{"compound": "reaction AlH3(N(CH3)3)* → AlH3* + N(CH3)3* on Al/Ni-terminated NiAl(110) precovered with 12.8 Al per nm²", "system": "0.94 nm² surface supercell", "method": "harmonic transition-state theory on RPBE//rev-vdW-DF2", "remark": "only an estimate, as no saddle converged; may be too fast, as any rise to the separated fragments isn't counted", "log10 k_f(200 °C) in s⁻¹": 12.5, "log10 k_f(300 °C) in s⁻¹": 12.9, "log10 k_f(400 °C) in s⁻¹": 13.1, "log10 of the reactive sticking probability at 300 °C": -1.6}
{"compound": "amorphous oxide with a metal composition of In:Ga:Zn = 4:2:3", "system": "In atom (bonded to 5 O at 2.06 to 2.26 Å), pristine structure from quench run 3", "method": "r2SCAN with semicore states", "remark": "such values missed their lab check, which had only other elements; a learned potential made the glass", "¹¹⁵In quadrupolar coupling constant C_Q [MHz]": -222}
{"compound": "Si-H cleavage reaction between the OH⁻ anion and SiGe in aqueous media (cluster model: Si(GeH₃)₂(OH)-H)", "system": "3 additional explicit water molecules, 1 M etchant, associative mechanism", "method": "ωB97M-V/SMD//B3LYP-D4", "remark": "this method missed its lab check", "gas-phase electronic contribution to ΔG‡ at 25 °C [kJ mol⁻¹]": 58.7, "continuum solvation component of the Gibbs free energy barrier at 25 °C [kJ mol⁻¹]": 0.8, "zero-point vibrational energy (ZPVE) contribution to the Gibbs energy of activation at 25 °C [kJ mol⁻¹]": -8.5, "thermal enthalpy part of the Gibbs energy barrier at 25 °C [kJ mol⁻¹]": -4.8, "entropic contribution (−TΔS‡) to the Gibbs free energy of activation at 25 °C [kJ mol⁻¹]": 11.7}
{"compound": "Ti", "space_group": "P6₃/mmc", "system": "under (0001)[11̄00] shear, all other stress components relaxed", "method": "DFT (r2SCAN)", "remark": "in r2SCAN the structure is unstable, or nearly so, even before it's strained", "separation of the neighboring titanium atoms pulled apart most when sheared to 17.5% strain [Å]": 3.138, "separation of the neighboring titanium atoms pulled apart most when sheared to 19.2% strain [Å]": 3.186, "separation of the neighboring titanium atoms pulled apart most when sheared to 20.1% strain [Å]": 3.223, "separation of the neighboring titanium atoms pulled apart most when sheared to 21% strain [Å]": 3.657}
{"compound": "O-vacancy defect near the interface between Al₂O₃ and GaN(0001)", "system": "amorphous Al₂O₃ on GaN(0001) (Ga face), interface no. 1, 2.7 Å from the interface into the Al₂O₃, site with 3 Al nearest neighbours", "method": "HISS", "remark": "one site in one model; includes a wider rearrangement of the stack; a nearby site is lower; a lower state of another sort isn't counted; not converged with the cell's size; a lower structure may be missing; the same calculation in HSE06 missed its lab check", "(+2/0) charge transition level above the VBM of GaN [eV]": 4.04}
{"compound": "gaseous bis(bis(trimethylsilyl)amido)tin (Sn(hmds)2)", "system": "Si atom (bonded to N and 3 C; one of 4 alike), isolated, in vacuum", "method": "r2SCAN+rVV10", "bond distance R(Si–N) [Å]": 1.74, "shortest Si–C bond [Å]": 1.87, "longest Si–C bond length [Å]": 1.88}
{"compound": "isolated system of one neutral krypton atom and one neutral tellurium atom", "system": "lowest-lying state found, measured from the free-atom dissociation limit", "method": "scalar-relativistic Hartree-Fock", "remark": "not checked against measurements", "E_int at R = 2.2 Å [eV]": 4.001, "E_int at R = 2.4 Å [eV]": 2.687, "E_int at R = 2.6 Å [eV]": 1.900, "E_int at R = 2.8 Å [eV]": 1.108, "E_int at R = 3 Å [eV]": 0.644, "E_int at R = 3.25 Å [eV]": 0.324}
{"compound": "model Ru native oxide: disordered RuO₂ overlayer on Ru(0001), 3.8 OH per nm²", "system": "reaction O-H* + SiMe3(NMe2) → O-SiMe3* + HNMe2 (SiMe3(NMe2) = (dimethylamino)trimethylsilane), 1.57 nm² supercell, gas pressure 10 Pa", "method": "transition-state theory on optB88-vdW//r2SCAN+rVV10", "remark": "r2SCAN+rVV10 missed its lab check on sticking probabilities; a structure isn't fully relaxed; its electronic state is in doubt; one patch of a glass that a learned potential made; other bonds change too; with estimated vibrations", "log10 of the rate constant of the reverse reaction in s⁻¹ at 250 °C": -2.4, "log10 of the reaction probability per impingement at T = 250 °C": -0.7}